Simulation summary

Cu in Fm-3m, cubic, suspended (111)-oriented film, 3.1 nm in thickness,, 15 atomic layers, with 9 H atoms/nm² adsorbed in an ordered layer on the top face
functional: RPBE on rescaled r2SCAN geometries
remark: this method missed its lab check on elements' work functions
(Φ_top + Φ_bottom)/2: 4.62 eV

CoAl in Pm-3m, cubic, suspended (111)-oriented film, 3.02 nm in thickness,, 37 atomic layers, both faces Al-terminated
functional: RPBE on rescaled PBEsol geometries
remark: this method missed its lab check on elements' work functions
work function Φ: 4.52 eV

lone rhodium adatom on suspended monolayer graphene with a subnanometre one-ring pore (six C atoms removed) whose 6 edge atoms are each capped by one hydrogen atom, where it lands, in a periodic sheet of 72 atoms
functional: r2SCAN+rVV10
vacuum level on the atom's side minus Fermi level: 4.04 eV

Rh in Fm-3m, free-standing 2.2 nm thick (111) film, 10 atomic layers
functional: RPBE on rescaled r2SCAN geometries
remark: this method missed its lab check on elements' work functions
work function Φ: 4.95 eV

RuSi in Pm-3m, cubic, suspended (110)-oriented film, 0.62 nm in thickness,, 3 atomic layers
functional: r²SCAN
remark: this method missed its lab check on elements' work functions
work function Φ: 4.87 eV

adsorbed layer of Cl atoms on Si-terminated NiSi2(111), 1.15 nm² cell
functional: rev-vdW-DF2
work function of the adsorbate-covered surface at 7.8 per nm²: 5.79 eV
mean Bader charge per adsorbate at 7.8 per nm²: -0.69 e

one scandium atom on an unsupported 1H-NbS2 monolayer with a pair of sulfur vacancies stacked directly above one another in the two faces, where it lands, in a periodic sheet of 46 atoms
functional: rev-vdW-DF2
vacuum level on the atom's side minus Fermi level: 5.31 eV

O/CoSi2(110) adlayer system with atomic O on the mixed Co/Si termination, 1.21 nm² cell
functional: rev-vdW-DF2
work function of the adsorbate-covered surface at 0.8 per nm²: 5.20 eV
mean Bader charge per adsorbate at 0.8 per nm²: -1.59 e
work function of the adsorbate-covered surface at 2.5 per nm²: 5.40 eV
mean Bader charge per adsorbate at 2.5 per nm²: -1.59 e
work function of the adsorbate-covered surface at 4.9 per nm²: 5.53 eV
mean Bader charge per adsorbate at 4.9 per nm²: -1.59 e

Si-terminated Mo5Si3(110) with an adlayer of NO, 1.01 nm² cell
functional: rev-vdW-DF2
remark: the surface itself rearranges
work function of the adsorbate-covered surface at 9.9 per nm²: 6.36 eV
mean Bader charge per adsorbate at 9.9 per nm²: -1.59 e
work function of the adsorbate-covered surface at 10.9 per nm²: 6.36 eV
mean Bader charge per adsorbate at 10.9 per nm²: -1.54 e

bare TiN(111), ending in Ti, 0.93 nm² cell
functional: RPBE//r2SCAN+rVV10
remark: its electronic state is in doubt
WF: 4.35 eV

one Na atom on free-standing graphene with a six-atom hole (one ring), where it lands, in a periodic sheet of 66 atoms
functional: r2SCAN+rVV10
vacuum level on the atom's side minus Fermi level: 4.30 eV

atomic aluminum adsorbed as a layer on Ru(10-15), 1.35 nm² cell
functional: rev-vdW-DF2
work function of the adsorbate-covered surface at 11.8 per nm²: 4.49 eV
mean Bader charge per adsorbate at 11.8 per nm²: 0.93 e
work function of the adsorbate-covered surface at 14.8 per nm²: 4.53 eV
mean Bader charge per adsorbate at 14.8 per nm²: 0.87 e
work function of the adsorbate-covered surface at 17.7 per nm²: 4.53 eV
mean Bader charge per adsorbate at 17.7 per nm²: 0.75 e

pseudomorphic Pd film on the bare Ta-terminated θ-TaN(0001) surface, 3 monolayers
functional: r2SCAN+rVV10
remark: the slab's magnetism may be an artefact
WF: 5.15 eV
shortest distance between the first layer and substrate Ta atoms: 2.71 Å
Bader charge per atom in the first layer: -0.45 e
abs(μ_spin) per atom (Hirshfeld, top layer): 0.30 μ_B
d-band center of the top layer relative to the Fermi level: -1.53 eV

pseudomorphic V film on W(110), 2 monolayers
functional: r2SCAN+rVV10
WF: 3.70 eV
shortest distance between the first layer and substrate W atoms: 2.66 Å
Bader charge per atom in the first layer: 0.37 e
abs(μ_spin) per atom (Hirshfeld, top layer): 1.92 μ_B
d-band center of the top layer relative to the Fermi level: 0.67 eV

pseudomorphic Co film on V(110), 1 monolayer
functional: r2SCAN+rVV10
remark: the slab's magnetism may be an artefact
WF: 4.21 eV
shortest distance between the first layer and substrate V atoms: 2.40 Å
Bader charge per atom in the first layer: -0.37 e
abs(μ_spin) per atom (Hirshfeld, top layer): 1.67 μ_B
d-band center of the top layer relative to the Fermi level: -1.73 eV

MoSi2 in I4/mmm, tetragonal, suspended (110)-oriented film, 1.81 nm in thickness,, 8 atomic layers
functional: PBEsol on rescaled r2SCAN geometries
remark: this method missed its lab check on elements' work functions
work function Φ: 4.22 eV

overlayer of Cl atoms on C49-TiSi2(021) (Si termination, a < c < b), 1.36 nm² cell
functional: rev-vdW-DF2
work function of the adsorbate-covered surface at 0.7 per nm²: 4.89 eV
mean Bader charge per adsorbate at 0.7 per nm²: -0.72 e
work function of the adsorbate-covered surface at 3.7 per nm²: 4.62 eV
mean Bader charge per adsorbate at 3.7 per nm²: -0.71 e
work function of the adsorbate-covered surface at 5.2 per nm²: 5.13 eV
mean Bader charge per adsorbate at 5.2 per nm²: -0.71 e

initially bare Al(110), after adsorbing 8.9 N per nm², 0.90 nm² cell
functional: r2SCAN+rVV10
remark: a rebuilt layer, which a real surface needn't reach; this method missed its lab check on level shifts
WF: 3.40 eV
change in surface work function compared with the surface before modification: -0.78 eV

isolated Li atom on free-standing Stone-Wales-defected graphene, where it lands, in a periodic sheet of 72 atoms
functional: r2SCAN+rVV10
vacuum level on the atom's side minus Fermi level: 3.52 eV

Ag in Fm-3m, cubic, freestanding [110]-oriented nanowire, 1.32 nm in diameter,, 23 atoms per repeat
functional: r²SCAN
remark: this method missed its lab check on elements' work functions
work function Φ: 4.27 eV

S/Mo(100) with 1.3 S atoms nm⁻² adsorbed on the originally clean surface, 0.79 nm² cell
functional: rev-vdW-DF2//r2SCAN+rVV10
remark: a rebuilt layer, which a real surface needn't reach; r2SCAN+rVV10 missed its lab check on level shifts; r2SCAN+rVV10's magnetism here may be an artefact
WF: 4.28 eV
change in surface work function compared with the surface before modification: -0.08 eV

an adlayer of OH on Al/Ir-terminated IrAl(110), 1.02 nm² cell
functional: rev-vdW-DF2
remark: lies above a mixture of thinner and denser layers in rev-vdW-DF2
work function of the adsorbate-covered surface at 5.9 per nm²: 4.37 eV
mean Bader charge per adsorbate at 5.9 per nm²: -0.72 e
work function of the adsorbate-covered surface at 7.8 per nm²: 4.30 eV
mean Bader charge per adsorbate at 7.8 per nm²: -0.72 e

RuAl in Pm-3m, cubic, freestanding [100]-oriented nanowire, 0.82 nm in diameter,, 12 atoms per repeat, as Al6Ru6
functional: r²SCAN
remark: this method missed its lab check on elements' work functions; magnetic here, unlike the bulk, perhaps spuriously
work function Φ: 4.34 eV

CoSi in P213, free-standing 0.62 nm thick (110) film, 12 atomic layers, both faces Si-terminated and cut 0.58 Å above the next Co/Si layer
functional: RPBE on rescaled r2SCAN geometries
remark: this method missed its lab check on elements' work functions
work function Φ: 4.87 eV

Pt in Fm-3m, free-standing 1.11 nm thick (110) film, 8 atomic layers
functional: r2SCAN on rescaled PBEsol geometries
remark: this method missed its lab check on elements' work functions
work function Φ: 5.29 eV

N/Ir(111) with 11.8 N atoms nm⁻² adsorbed on the originally clean surface, 0.76 nm² cell
functional: rev-vdW-DF2//r2SCAN+rVV10
remark: r2SCAN+rVV10 missed its lab check on level shifts
WF: 6.77 eV
change in surface work function compared with the surface before modification: 1.00 eV

pseudomorphic Cu on Ir(110), 3 monolayers
functional: r2SCAN+rVV10
WF: 4.58 eV
shortest distance between the first layer and substrate Ir atoms: 2.59 Å
Bader charge per atom in the first layer: 0.21 e
abs(μ_spin) per atom (Hirshfeld, top layer): 0.00 μ_B
d-band center of the top layer relative to the Fermi level: -2.18 eV

an adlayer of (CH3)3CN on Al-terminated Al3Ta(110), 1.4 nm² cell
functional: rev-vdW-DF2
remark: the surface itself rearranges; may be far too high, as forms that rebuild the surface were set aside
work function of the adsorbate-covered surface at 5.0 per nm²: 3.70 eV

NiAl in Pm-3m, cubic, suspended (111)-oriented film, 1.07 nm in thickness,, 13 atomic layers, both faces Al-terminated, with 7.1 O atoms/nm² adsorbed in an ordered layer on the top face
functional: RPBE on rescaled r2SCAN geometries
remark: this method missed its lab check on elements' work functions
(Φ_top + Φ_bottom)/2: 4.02 eV

CH3CH(CH2)CH3(ads) on RhAl(110), mixed Al–Rh termination, 1.01 nm² cell
functional: rev-vdW-DF2
remark: the surface itself rearranges; at best metastable in rev-vdW-DF2; a forced packing, past saturation
work function of the adsorbate-covered surface at 7.9 per nm²: 4.21 eV
mean Bader charge per adsorbate at 7.9 per nm²: -0.65 e

TaN in P-6m2, hexagonal, freestanding [0001]-oriented nanowire, 1.07 nm in diameter,, 24 atoms per repeat, as Ta12N12
functional: RPBE on rescaled r2SCAN geometries
remark: this method missed its lab check on elements' work functions
work function Φ: 4.52 eV

an adlayer of Al(CH3) on W(110), 1.14 nm² cell
functional: rev-vdW-DF2
remark: lies above a mixture of thinner and denser layers in rev-vdW-DF2
work function of the adsorbate-covered surface at 3.5 per nm²: 4.75 eV
mean Bader charge per adsorbate at 3.5 per nm²: 0.75 e